ZnMgO2 (R-3m, rhombohedral), uniaxial ε_[0001] = +2%, ε⊥ = 0
functional: r²SCAN
lowest zone-center optical phonon frequency (negative if imaginary): 103.4 cm⁻¹
relative permittivity εr (electronic contribution, averaged over directions): 3.795
isotropically averaged refractive index n(λ → ∞): 1.948
birefringence Δn (ne − no): -0.018

ZrSSe, 2D form, at the lattice parameters of SnSSe
functional: PBE
calculated energy gap: 0.86 eV

WTaC2 (P3m1, trigonal), uniaxial ε_[1-100] = -3.6%, ε⊥ = 0
functional: PBE
mean nearest-neighbour distance: 2.017 Å
shortest C–X distance (X in the first shell): 1.985 Å
maximum first-shell C–neighbour separation r_max: 2.061 Å

Cr3O (P-31c, trigonal), +2.4% [0001] uniaxial strain
functional: PBEsol
average volume per atom: 10.0 Å^3/atom

TiAl (P-6m2), at 12 GPa
functional: r²SCAN
lowest zone-center optical phonon frequency (negative if imaginary): 202.8 cm⁻¹

Pt4GeSi3 (Pm)
functional: PBEsol
shortest Ge–X distance (X in the first shell): 2.503 Å
maximum first-shell Ge–neighbour separation r_max: 2.911 Å

CrTi2CaO7 (P2_1/m, monoclinic)
functional: PBE+U
a: 6.617 Å
b-axis lattice constant: 3.714 Å
lattice parameter c: 10.86 Å
angle between the a and c axes of the conventional cell: 98.10 °

YSc2N3 (I4/mmm)
functional: CHGNet 0.3.0 (machine-learned potential)
average volume per atom: 12.8 Å^3/atom

GeSiO4 (Cmmm, orthorhombic), (100)-plane biaxial strain: +1%
functional: GW (G0W0@PBEsol)
calculated min. direct gap: 4.740 eV

rock-salt BaS (Fm-3m)
functional: HSE06@PBE
calculated energy gap: 3.12 eV
expt.: band gap = 3.78 eV

NbMg14Ca (P-6m2, hexagonal), +1.6% biaxial (0001) strain at constant perpendicular cell length
functional: PBEsol
calculated energy gap: 0.00 eV

AlS, sheet, on the lattice of AlSe
functional: LDA
ionization potential (IP): 5.32 eV